First-principles data

- gas-phase reaction WCl4 + SiH4 → WHCl3 + SiH3Cl: PBE0-D3(BJ) (remark: not checked against measurements) enthalpy of reaction at 298 K 23.0 kJ/mol, reaction entropy at a temperature of 298 K and a pressure of 1 bar 28 J/(mol K)
- aqueous conversion of [Ce(SO4)2(OH)(H2O)3]⁻ (distorted dodecahedral, singlet, ligand bound by 4 sulfuryl O) to [Ce(SO4)2(OH)(H2O)4]⁻ (capped square antiprismatic, singlet, ligand bound by 4 sulfuryl O), balanced by liquid water; ligand, in any protonation state: sulfate: r²SCAN-D4/SMD//B3LYP-D4 with no outer waters (remark: not checked against measurements) standard Gibbs free energy change at 25 °C 10.7 kJ/mol
- pair of neutral Cr and Xe atoms in vacuum, minimum-energy electronic state among those found: scalar-relativistic r²SCAN energy spacing of the two most stable electronic configurations identified at an interatomic distance of 0.5 Å 0.40 eV, energy spacing of the two most stable electronic configurations identified at an interatomic distance of 0.6 Å 0.59 eV, energy spacing of the two most stable electronic configurations identified at an interatomic distance of 0.7 Å 0.34 eV, energy spacing of the two most stable electronic configurations identified at an interatomic distance of 1 Å 0.25 eV, energy spacing of the two most stable electronic configurations identified at an interatomic distance of 1.1 Å 0.22 eV, energy spacing of the two most stable electronic configurations identified at an interatomic distance of 1.2 Å 0.68 eV
- cubic nickel disilicide (Fm-3m), randomly distributed substitutional P on Si sites, concentration 4% on the silicon sublattice, 2.9 per 100 sites overall: PBEsol closest P···P contact 2.82 Å, closest P···Ni contact 2.31 Å, closest P···Si contact 2.65 Å, closest Ni···Ni contact 3.77 Å, closest Ni···Si contact 2.31 Å, closest Si···Si contact 2.64 Å
- gas-phase dissociative ionization e⁻ + MoCp(OH)2 → Mo(OH)2⁺ + Cp + 2 e⁻: PBE0-D3(BJ)//ωB97X-D3(BJ) (remark: not checked against measurements; a ground state's spin is unsure) thermochemical threshold at 0 K 10.45 eV
- cubic iridium (Fm-3m), vacancy-trapped nitrogen, N in 3-fold Ir coordination: RPBE on rescaled r²SCAN geometries (remark: not checked against measurements) binding energy E_b between the vacancy and the N interstitial (zero-point vibrations omitted, positive if binding is favourable) 0.75 eV, energy released when the vacancy captures an interstitial N atom (positive if exothermic, with r²SCAN zero-point correction) 0.79 eV
- bare (001) surface of the monoclinic polymorph of WO3, ordered monolayer of the thiol C11H22S (R-SH → RS* + H*, R = undec-10-enyl, H* on a surface anion), grafting density 1.84 molecules/nm², 1 per simulation cell: BEEF-vdW on rev-vdW-DF2 geometries (remark: not checked against measurements; protons moved, so the layer isn't quite the equation's product) reaction energy per molecule relative to the uncoated surface and gas-phase molecules (negative = favorable) -1.21 eV
- the gas-phase reaction YCp2(iBu) → YCp2 + iBu: ωB97M-V//PBE0-D3(BJ) (remark: not checked against measurements) BDE at 298 K 296.2 kJ/mol, Gibbs free energy of reaction at 298 K and 1 bar 232 kJ/mol, Gibbs free energy of reaction at 500 K and 1 bar 186 kJ/mol, Gibbs free energy of reaction at 700 K and 1 bar 142 kJ/mol
- diamond cubic Si (Fd-3m), Pd on Si's site, charge -1, spin 1/2, about C1 symmetry, nucleus: Si with 3 Si at 2.34 to 2.38 Å and 1 Pd at 2.36 Å, 2.36 Å from the atom with the most spin: DD-PBE0 on HSE06 geometries (remark: not the lowest state that a search found; the ground state is unsure; rough, as it's sensitive to the k-mesh; the isotropic part lacks core polarization) Fermi-contact hyperfine coupling a for silicon-29 -108 MHz, axial component b of the ²⁹Si hyperfine tensor (A∥ = a + 2b) -15.7 MHz
- clean (11-20) surface of GaN, reaction In(CH3)3(g) → In(CH3)2* + CH3* (dissociative adsorption; In(CH3)2 goes to the N atom and CH3 to the Ga atom) at two bonded surface atoms (bare Ga and bare N), in-plane supercell area 1.14 nm²: HSE06-D3(BJ)//r²SCAN+rVV10 (remark: not checked against measurements) E_ads before reaction (negative = bound) -2.05 eV, E(product) − E(separated reactants) -2.29 eV
- surface reaction RuH(PF3)2_ads → Ru(PF3)2_ads + H_ads on single-crystal Ru(0001): harmonic transition-state theory on rev-vdW-DF2 (remark: this method missed its lab check on barriers) base-10 logarithm of the per-site reverse rate constant in s⁻¹ at 300 °C and unit coverages 10.2
- amorphous form of InGaZnO4, Ga atom (bonded to 4 O; 3.87 Å from the defect) at an O vacancy holding one H (charge +1; as H on metal; the missing O was bonded to 1 In, 2 Ga and 1 Zn; nearest metals Ga at 1.8 Å, Zn at 2.1 Å, In at 2.3 Å, Ga at 2.3 Å and Ga at 3.4 Å): r²SCAN (remark: not checked against measurements; a learned potential made the glass; without the cell's charged background, about 0.2 eV higher per unit of positive charge; with the core hole its sign may differ) ΔE_B(Ga 1s, initial state) with respect to the pristine-film Ga average 0.12 eV, defect-induced initial-state shift in the Ga 1s binding energy of the same atom 0.10 eV
- gas-phase electron-impact dissociative ionization IrO2Br + e⁻ → O⁺ + IrOBr + 2e⁻: CCSD(T)//ωB97X-D3(BJ) (remark: not checked against measurements; some of this molecule's thresholds have a large triples correction; spin-contaminated) thermochemical threshold at 0 K 18.52 eV
- gaseous GaH(OEt), name: ethoxohydridogallium: r²SCAN-D4//ωB97X-D3(BJ) (remark: not checked against measurements) IE_v 8.03 eV, AIE 7.00 eV, vertical electron affinity (VEA) 0.94 eV, electron affinity E(optimized neutral) − E(optimized anion) 1.44 eV, anion VDE 1.85 eV
- cubic elemental rhodium (Fm-3m), Pt substitutional: LAK + defect scattering theory (remark: spin-orbit coupling would change it) residual resistivity per atomic percent in the dilute limit 0.178 μΩ cm per at.%
- fivefold site of ScF3(100), reaction Sc(OCH3)2* + F* + Si(CH3)3(OCH3)(g) → Sc(OCH3)3* + SiF(CH3)3(g) at a top Sc atom (originally bonded to 5 F), 1.62 nm² slab cell: ωB97M-V//r²SCAN+rVV10 (remark: not checked against measurements; a state may be metastable) reaction energy for uptake of the ligand 0.23 eV